1. GaAlTeSe [P3m1, no. 156], neutral tellurium-on-selenium antisite (Te_Se) (site 1 of 4), 48-atom cell, from the pure elements: r²SCAN+D3(BJ) E_f 0.40 eV
2. Zr3Ge3N8 [Imm2], neutral Li interstitial, 28-atom cell, from the pure elements: DFT (PBEsol) E_f -0.80 eV
3. W3Ge [Pm-3n], neutral C interstitial, 32-atom cell, W-rich: DFT (PBEsol) E_f 3.68 eV
4. AmCl3 [P6_3/m, no. 176], neutral americium vacancy (V_Am), 24-atom cell, Cl-rich: r2SCAN meta-GGA (remark: doubtful: it includes the strain energy of another functional's geometry) E_f 0.58 eV
5. TiS2 [I4/m, no. 87], neutral sulfur vacancy (V_S) (site 1 of 2), 36-atom cell, Ti-rich: r²SCAN+D3(BJ)-ATM E_f -0.30 eV
6. Sr2AgCu3Sb4 [P-4m2], neutral Cu vacancy (5-fold site), 30-atom cell, from the pure elements: optB88-vdW (remark: doubtful: it includes the strain energy of another functional's geometry) E_f -0.16 eV
7. Ba2SiSe5 [Cm], neutral Si vacancy, 32-atom cell, from the pure elements: PET-MAD-S 1.6 (machine-learned potential) (remark: doubtful: the cell, or its vacuum, may be too small for this result) E_f 3.33 eV
8. Ba3Nb4O12 [Im-3m], neutral Nb vacancy, 38-atom cell, from the pure elements: HSE06 hybrid DFT (remark: doubtful: it includes the strain energy of another functional's geometry) E_f 7.32 eV
9. Hg3Zn3Se2Te4 [Cm, no. 8], neutral mercury vacancy (V_Hg) (site 2 of 3), 36-atom cell, from the pure elements: r²SCAN+rVV10 E_f 0.97 eV
10. InAlSb2 [R3m, no. 160], neutral antimony vacancy (V_Sb) (next to 1 Al and 3 In), 32-atom cell, from the pure elements: DFT-LDA (remark: doubtful: it includes the strain energy of another functional's geometry) E_f 2.62 eV
11. Cd3B2O6 [P-1, no. 2], neutral boron vacancy (V_B) (site 1 of 2), 44-atom cell, from the pure elements: DFT (PBEsol) E_f 8.64 eV
12. Pb7SnS6Se2 [P-1, no. 2], neutral lead vacancy (V_Pb) (next to 3 S and 3 Se), 32-atom cell, from the pure elements: BLYP (remark: doubtful: it includes the strain energy of another functional's geometry) E_f 1.61 eV
13. Pt3Cu5 [Cmmm], neutral Cu-on-Pt antisite (next to 8 Cu and 4 Pt), 32-atom cell, Pt-rich: DFT (PBEsol) E_f 0.13 eV
14. Ti8N4O [P-4m2], neutral N interstitial, 26-atom cell, from the pure elements: DFT (PBEsol) E_f -3.75 eV
15. La4AsTe3 [R-3m, no. 166], neutral tellurium vacancy (V_Te) (site 1 of 2), 32-atom cell, from the pure elements: r2SCAN meta-GGA E_f 4.43 eV
16. CaScCu2Ga2 [P-3m1, no. 164], neutral gallium-on-scandium antisite (Ga_Sc), 36-atom cell, from the pure elements: PET-MAD-S 1.6 (machine-learned potential) E_f 1.65 eV
17. MgCr6P4 [P-6m2, no. 187], neutral chromium-on-phosphorus antisite (Cr_P) (9-fold site), 33-atom cell, from the pure elements: r2SCAN meta-GGA (remark: doubtful: it includes the strain energy of another functional's geometry) E_f 3.59 eV
18. RbNa4I5 [C2/m], neutral Na interstitial, 30-atom cell, from the pure elements: HSE06 hybrid DFT (remark: doubtful: it includes the strain energy of another functional's geometry) E_f 2.02 eV
19. AgSn4Sb5 [I4/mmm, no. 139], neutral tin-on-silver antisite (Sn_Ag), 50-atom cell, from the pure elements: r²SCAN-L (remark: doubtful: it includes the strain energy of another functional's geometry) E_f -0.61 eV
20. LaPdMnGe2 [I-4m2, no. 119], neutral palladium vacancy (V_Pd), 25-atom cell, from the pure elements: DFT (PBEsol) E_f 1.98 eV
21. Ca2NI [P6_3/mmc, no. 194], neutral iodine vacancy (V_I), 32-atom cell, from the pure elements: r2SCAN meta-GGA E_f 3.46 eV
22. Y4InSe3 [I4/mmm, no. 139], neutral hydrogen interstitial (H_i), 32-atom cell, from the pure elements: HSE06 hybrid DFT (remark: doubtful: it includes the strain energy of another functional's geometry) E_f 0.27 eV
23. Pd4Zn2GaSn [P4/mmm], neutral Pd-on-Zn antisite (14-fold site), 32-atom cell, from the pure elements: r2SCAN meta-GGA E_f -0.45 eV
24. MgAgCu2 [I-4m2], neutral Ag vacancy, 32-atom cell, from the pure elements: HSE06 hybrid DFT (remark: doubtful: it includes the strain energy of another functional's geometry) E_f 0.86 eV
25. WTiSn2S8 [C2/m], neutral S interstitial, 24-atom cell, from the pure elements: rVV10 (remark: doubtful: it includes the strain energy of another functional's geometry) E_f 2.00 eV
26. NbGeAs [P4/nmm, no. 129], neutral germanium self-interstitial (Ge_i), 24-atom cell, from the pure elements: DFT (PBEsol) E_f 5.42 eV
27. TaW4Mo [P2_1/m, no. 11], neutral tungsten-on-molybdenum antisite (W_Mo), 24-atom cell, from the pure elements: DFT (PBEsol) E_f 0.09 eV
28. CaGa3Al [I4mm, no. 107], neutral calcium vacancy (V_Ca), 25-atom cell, from the pure elements: PET-MAD-S 1.6 (machine-learned potential) E_f 2.49 eV
29. LaRhSn5 [P4/mmm, no. 123], neutral tin vacancy (V_Sn) (12-fold site), 28-atom cell, from the pure elements: r2SCAN meta-GGA (remark: doubtful) E_f 0.12 eV
30. SnGeSeTe [Pm, no. 6], neutral tellurium vacancy (V_Te), 32-atom cell, from the pure elements: HSE06 hybrid DFT (remark: doubtful: it includes the strain energy of another functional's geometry) E_f 1.57 eV
31. TiMoCN [P3, no. 143], neutral nitrogen vacancy (V_N), 36-atom cell, from the pure elements: HSE06 hybrid DFT (remark: doubtful: it includes the strain energy of another functional's geometry) E_f 1.91 eV
32. Y2PtNiC [P4/mmm], neutral Pt vacancy, 30-atom cell, from the pure elements: DFT (PBEsol) E_f 2.04 eV